Calculated properties

Mo(CH3NCH2) adsorbed on Si-terminated hexagonal MoSi2(10-11) by RPBE//rev-vdW-DF2 (remark: the same calculation in rev-vdW-DF2 missed its lab check) -> formation energy taking Mo(s), CH4(g), NH3(g) and H2(g) as the reference states 2.84 eV
interstitial H near the SiO2/Si(110) interface, 1.5 Å into the Si from interface 1, bonded to 2 Si at charge +1, bonded to 1 Si at charge -1, Fermi level at the VBM of Si, against H2 molecules by HISS (remark: one site in one model; its depth differs with its charge; not checked against measurements) -> E_f (q = -1) 2.73 eV
C adatom on the Ru(0001) surface with an initial O areal density of 3.9 nm⁻², 1.02 nm² surface supercell by optB88-vdW//rev-vdW-DF2 (remark: the same calculation in rev-vdW-DF2 missed its lab check on clean surfaces) -> formation energy w.r.t. CH4(g) + H2(g) 1.91 eV, weakening of adsorption relative to the clean surface (positive if weaker) 0.76 eV
MoO(CH2CHCHCH2)* on Mo(110) by optB88-vdW//rev-vdW-DF2 (remark: the same calculation in rev-vdW-DF2 missed its lab check; close to its periodic image, so may depend on the cell's size) -> formation energy taking Mo(s), CH4(g), H2O(g) and H2(g) as the reference states 1.14 eV
CH* on Ni(111) by r2SCAN+rVV10//rev-vdW-DF2 (remark: the same calculation in rev-vdW-DF2 missed its lab check) -> formation energy w.r.t. CH4(g) + H2(g) 1.22 eV
adsorbed OSiO on the Ru/Si-terminated (110) surface of CsCl-type RuSi by RPBE//rev-vdW-DF2 (remark: the same calculation in rev-vdW-DF2 missed its lab check; the surface itself rearranges; a pose that displaces a surface atom is lower) -> formation energy (gas-phase references: H2O, SiH4, H2) -0.85 eV
Ti(CH3NCH2)(N(CH3)2)Cl2 adsorbed on Al-terminated γ-TiAl(110) by RPBE//rev-vdW-DF2 (remark: the same calculation in rev-vdW-DF2 missed its lab check) -> formation energy with Ti(s), CH4(g), NH3(g), HCl(g) and H2(g) as reference species 1.31 eV
MoP (space group P-6m2), neutral P vacancy, rich limits set by the pure elements or spontaneous vacancies, ignoring other compounds by RPBE on r2SCAN geometries (remark: not checked against measurements) -> formation energy under Mo-rich conditions 1.54 eV, formation energy under P-rich conditions 2.80 eV
nitrogen incorporated in place of oxygen in an amorphous oxide of In, Ga and Zn in the atomic ratio 10:1:1, at an O site originally bonded to In at 2.08 Å, Zn at 2.09 Å, In at 2.11 Å, In at 2.52 Å, Fermi level at the conduction band minimum, against ½N2 and ½O2 by HSE06 (remark: a learned potential made the glass; not checked against measurements, and a related check on crystals missed; one site in one model; may include the glass's own relaxation) -> E_f (q = +1) 5.06 eV, E_f (q = -1) 4.26 eV
interstitial O2 molecule in InGaZnO4 (amorphous, low density, 5.53 g/cm³), EF = E_CBM, with respect to O2(g), site bordering a void, geometry at charge 0: spin-triplet O2, both O atoms without metal bonds by r2SCAN (remark: a learned potential made the glass; not checked against measurements, and a related check on crystals missed; without dispersion; one site in one model) -> E_f (q = 0) 0.24 eV, E_f (q = -1) -0.05 eV
adsorbed CH2NC on Sc–Si-terminated ScSi(010) (lattice constants ordered c < a < b) by RPBE//rev-vdW-DF2 (remark: the same calculation in rev-vdW-DF2 missed its lab check) -> formation energy (gas-phase references: CH4, NH3, H2) 3.84 eV
CH3C(CH2)CH2 adspecies on the Al termination of RuAl(100) by r2SCAN+rVV10//rev-vdW-DF2 (remark: the same calculation in rev-vdW-DF2 missed its lab check) -> formation energy w.r.t. CH4(g) + H2(g) 2.89 eV
N-for-O substitution in amorphous In-Zn oxide with 1 In to every 2 Zn, site: O, original coordination: 2 Zn (1.95, 1.98 Å) + 2 In (2.17, 2.28 Å), Fermi level: CBM, reference states: ½N2 and ½O2 by r2SCAN (remark: a learned potential made the glass; not checked against measurements, and a related check on crystals missed; one site in one model) -> E_f (q = +1) 5.24 eV
O vacancy near the amorphous Al2O3/amorphous SiO2 interface, a-SiO2 side, 1.4 Å from interface 2, local coordination 1 Al + 1 Si, Fermi level at the valence band maximum of a-Al2O3, O2 molecule reference by r2SCAN (remark: one site in one model; not checked against measurements) -> E_f (q = +2) 1.09 eV
SiCl2F adsorbed on Si-terminated PtSi(011) (axes b < a < c) by r2SCAN+rVV10//rev-vdW-DF2 (remark: the same calculation in rev-vdW-DF2 missed its lab check) -> formation energy referenced to gas-phase HF, SiH4, HCl and H2 -4.17 eV
SiN adspecies on the Si termination of NiSi2(111) by RPBE//rev-vdW-DF2 (remark: the same calculation in rev-vdW-DF2 missed its lab check) -> formation energy (gas-phase references: NH3, SiH4, H2) 1.13 eV
gallium substituting for aluminum near the interface of amorphous Al2O3 on amorphous InGaZn4O7, 5.2 Å into the amorphous Al2O3 from interface 1, at a site bonded to 4 O, Fermi level at the VBM of amorphous InGaZn4O7, against α-Ga and fcc Al by HISS (remark: one site in one model; a hybrid's energy for a metal is a doubtful reference; not checked against measurements) -> E_f (q = 0) 3.06 eV
CH3C(CH)NCCHN* on Co/Si-terminated CoSi(100) by RPBE//rev-vdW-DF2 (remark: the same calculation in rev-vdW-DF2 missed its lab check) -> formation energy (gas-phase references: CH4, NH3, H2) 8.73 eV
interstitial O in amorphous In-Ga-Zn oxide (In:Ga:Zn = 4:2:3), at a site where it rests at charge 0 as a peroxide ion, with O bonded to Zn at 1.91 Å, In at 2.18 Å, and O bonded to In at 2.22 Å, In at 2.28 Å, In at 2.31 Å, Fermi level at the conduction band minimum, against ½O2 by HISS (remark: a learned potential made the glass; not checked against measurements, and a related check on crystals missed; one site in one model) -> E_f (q = 0) 0.95 eV, E_f (q = -2) -2.08 eV
atomic Si adsorbed on Si-terminated C49-TiSi2(021) (axes a < c < b) by rev-vdW-DF2 (remark: this method missed its lab check) -> formation energy w.r.t. SiH4(g) + H2(g) -0.23 eV
chlorine substituting for oxygen in amorphous Ga2O3, at an O site with original Ga–O bond lengths of 1.81, 1.89 and 1.90 Å, EF at the CBM, referenced to ½Cl2 and ½O2 by r2SCAN (remark: a learned potential made the glass; not checked against measurements; one site in one model; the ion has left its site, so it's more like an interstitial near a neutral vacancy) -> E_f (q = -1) 2.92 eV
interstitial hydrogen in amorphous indium gallium zinc oxide (In:Ga:Zn = 1:1:4), mean over sites, Fermi level at the conduction band minimum, against ½H2 by HISS (remark: a learned potential made the glass; not checked against measurements; some of its traps are shallow in r2SCAN, and may ionise in a larger cell) -> E_f (q = -1) 0.26 eV
fluorine incorporated in place of oxygen in an amorphous oxide of In, Ga and Zn in the atomic ratio 4:1:1, mean over sites, EF = Ec, versus ½F2 and ½O2 by DD-PBE0 (remark: a learned potential made the glass; not checked against measurements; some sites trap no further electrons) -> E_f (q = +1) -1.01 eV
oxygen monovacancy in the near-interface region of nitrogen-incorporated SiO2 on the 4H-SiC polar faces, 0.6 Å into the amorphous SiO2 from interface 2, the C face, (000-1), of 4H-SiC against nitrided SiO2, at a site bonded to 1 C + 1 Si, Fermi level at the VBM of 4H-SiC, against O2 molecules by HISS (remark: one site in one model; not checked against measurements) -> E_f (q = 0) 2.71 eV, E_f (q = -1) 8.21 eV, E_f (q = -2) 12.38 eV
cyclo[CH(SiH2)CHCHCHCH] adsorbed on Si-terminated IrSi(011) (axes b < a < c) by optB88-vdW//rev-vdW-DF2 (remark: the same calculation in rev-vdW-DF2 missed its lab check) -> formation energy (gas-phase references: SiH4, CH4, H2) 3.49 eV
ScI adsorbed on Al/Sc-terminated Al3Sc(111) precovered with 13.8 Al per nm², 1.16 nm² cell by optB88-vdW//rev-vdW-DF2 (remark: the same calculation in rev-vdW-DF2 missed its lab check on clean surfaces) -> formation energy with Sc(s), HI(g) and H2(g) as reference states -2.03 eV, weakening of adsorption relative to the clean surface (positive if weaker) 0.37 eV
SiH2I adsorbed on Ni/Si-terminated NiSi(111) precovered with 2.6 Si per nm², 1.16 nm² cell by RPBE//rev-vdW-DF2 (remark: the same calculation in rev-vdW-DF2 missed its lab check on clean surfaces) -> formation energy (gas-phase references: SiH4, HI, H2) -0.88 eV, weakening of adsorption relative to the clean surface (positive if weaker) 0.28 eV
F on O's site in amorphous In-Ga-Zn oxide (In:Ga:Zn = 2:3:1), at an O site originally bonded to Ga at 1.83 Å, In at 2.01 Å, In at 2.33 Å, Fermi level at the conduction band minimum, against ½F2 and ½O2 by DD-PBE0 (remark: a learned potential made the glass; not checked against measurements; one site in one model; the ion has left its site, so it's more like an interstitial near a neutral vacancy) -> E_f (q = -1) -1.03 eV
CN adsorbed on Si-terminated Mo3Si(110) by r2SCAN+rVV10//rev-vdW-DF2 (remark: the same calculation in rev-vdW-DF2 missed its lab check) -> formation energy (gas-phase references: CH4, NH3, H2) 2.87 eV
CHCHCCO adsorbed on Ir(111) by optB88-vdW//rev-vdW-DF2 (remark: the same calculation in rev-vdW-DF2 missed its lab check) -> formation energy (gas-phase references: CH4, H2O, H2) 4.45 eV
CHNH2 adsorbed on Rh(111) by optB88-vdW//rev-vdW-DF2 (remark: the same calculation in rev-vdW-DF2 missed its lab check) -> formation energy (gas-phase references: CH4, NH3, H2) 0.58 eV
W(C2H5)F3 adsorbed on W(110) by RPBE//rev-vdW-DF2 (remark: the same calculation in rev-vdW-DF2 missed its lab check) -> formation energy taking W(s), CH4(g), HF(g) and H2(g) as the reference states -0.68 eV